According to HISS, a (11-20)-oriented surface of Ca3La2 [R-3m, No. 166] (slab thickness = 7.5 Å) has a calculated energy band gap of 0.00 eV. At the r2SCAN level, the (010) surface of CrFe2Rh3 [Cmmm] (5.6 Å film) (remark: doubtful: it includes the strain energy of another functional's geometry) shows a surface energy γ of 2.27 J m-2. At the r2SCAN+rVV10 level, an Ag_Pt center in FePtCu2 [I-4m2, No. 119] (1-in-8 replacement) shows a density of states N(E) averaged over approximately EF ± 0.4 eV of 0.568 states/eV per atom, a degree of spin polarisation around EF of -55.89 %, a total spin moment per cell of 28.67 μ_B and a highest spin moment of any atom of 3.335 μ_B. At the HSE06 level, a (010)-oriented surface of La3Pt4Ge2 [C2/m, No. 12] (slab thickness = 6.5 Å) shows a density of states N(E) averaged over approximately EF ± 0.2 eV of 0.640 states/eV per atom. According to PBEsol, a (100)-oriented surface of Ba3Ge4 [Immm, No. 71] (slab thickness = 8.5 Å) has a density of states N(E) averaged over approximately EF ± 0.2 eV of 0.366 states/eV per atom. According to HSE12, Co substituting for Cu in Cu2ZnSnSe4 [I-42m] (1 in 8) (remark: doubtful: the moment doesn't fit the electron count, so bands are partly filled on this k-mesh) has a calculated widest gap in the density of states around EF of 0.785 eV, a calculated energy separation between the highest filled and lowest empty states of 0.000 eV, a total spin moment per cell of 2.75 μ_B and a highest spin moment of any atom of 2.585 μ_B. In experiments on undoped Cu2ZnSnSe4 (tetragonal, I-4), the band gap is 1.0 eV. At the optB88-vdW level, a (11-20)-oriented surface of CoAuIn3 [P3m1, No. 156] (slab thickness = 4.5 Å) (remark: doubtful: it includes the strain energy of another functional's geometry) shows a surface energy γ of 0.85 J m-2. According to r2SCAN, a neutral Si vacancy in Nb2Ni3Si [P63/mmc] (36-atom cell, from the pure elements) has a formation energy E_f of 3.94 eV. According to rVV10, a (0001)-oriented slab of Co2AlGe2 (roughly 9 angstroms thick, using the ordered phase's crystallographic axes, outermost germanium atoms replaced by silicon) has a vacuum work function of 5.00 eV. At the r2SCAN level, TaPd [P4/nmm, No. 129] shows a unit cell dimension a of 3.289 Å and a cell parameter along the c axis of 6.062 Å. At the WC level, a (100)-oriented surface of SrNi2ZnF8 [Cmmm, No. 65] (slab thickness = 10.2 Å) shows an electron affinity χ of 6.45 eV. At the PBEsol level, a Sn_Ga center (site 4 of 6) in Ga6N3As2Sb [Cm, No. 8] (1-in-18 replacement) shows a unit cell dimension a of 11.94 Å, a b-axis lattice constant of 3.627 Å, a cell parameter along the c axis of 10.59 Å, an average bond length at the dopant site (2 nearest neighbors) of 2.457 Å and a change in average atomic volume of 1.862 %. According to r2SCAN, the (001) surface of MgLaSn [I4/mmm] (8.2 Å film) has a nearest-neighbor distance averaged over all atoms of 3.192 Å, a geometric slab thickness excluding atomic radii of 5.302 Å and a shortest interatomic contact of 3.150 Å. According to r2SCAN, a (10-10)-oriented surface of Zr3FeAl3Si2 [P-62m, No. 189] (slab thickness = 11.4 Å) has a nearest-neighbor distance averaged over all atoms of 2.545 Å, a geometric slab thickness excluding atomic radii of 9.937 Å and a shortest interatomic contact of 2.475 Å. At the HSE06 level, a (11-20)-oriented surface of InAlBP3 [P3m1, No. 156] (slab thickness = 5.6 Å) shows a calculated energy band gap of 1.17 eV. According to rev-vdW-DF2, a Rb_Ba center in BaNi3Ga2 [P-1, No. 2] (1-in-4 replacement) (remark: doubtful: it includes the strain energy of another functional's geometry) has a substitutional energy of 1.55 eV. At the r2SCAN level, a Ti_V center (site 2 of 2) in V3Mo8 [C2/m, No. 12] (1-in-9 replacement) shows a unit cell dimension a of 9.840 Å, a b-axis lattice constant of 3.111 Å, a cell parameter along the c axis of 11.18 Å, an average bond length at the dopant site (8 nearest neighbors) of 2.715 Å and a change in average atomic volume of 0.488 %. According to r2SCAN, a neutral V_Pd center (8-fold site) in ordered Hf0.5Ti1.5Pd [P4mm, No. 99] (24-atom supercell) has an average outward relaxation of the first-neighbor shell around the defect of -0.077 Å and a maximum host-atom displacement of 0.083 Å. At the PBEsol level, a (100)-oriented surface of Ta3Al2 [P4/mbm, No. 127] (slab thickness = 10.4 Å) shows a density of states N(E) averaged over approximately EF ± 0.2 eV of 0.717 states/eV per atom. At the PBEsol level, a Pt_Mg center in magnesium cyanamide [R-3m, No. 166] (1-in-16 replacement) shows a substitutional energy of 5.20 eV. At the mBEEF level, BaAg2 [P6/mmm, No. 191] (remark: doubtful: it includes the strain energy of another functional's geometry) shows a ΔEf of -0.38 eV/atom. At the PBEsol level, SrLa3Pd4As4 [C2/m] shows a polycrystalline longitudinal sound velocity of 4.349 km/s, a polycrystalline transverse sound velocity of 2.250 km/s and a Debye temperature (elastic) of 267.9 K. According to LDA, a neutral V_Hg center in Na2HgBr4 [Cmmm, No. 65] (28-atom supercell) has a total spin moment per cell of 1.998 μ_B and a highest spin moment of any atom of 0.221 μ_B. At the SG4 level, a (11-20)-oriented surface of Sr2CuO2Br [R-3m, No. 166] (slab thickness = 6.0 Å) shows an ionization potential (IP) of 3.00 eV.